SiAl$_2$ (space group #139), Zn-for-Al substitution, 1 of 18 replaced by GGA-PBE (remark: doubtful: the k-mesh, or the interpolation on it, may be too coarse) -> substitutional energy 0.16 eV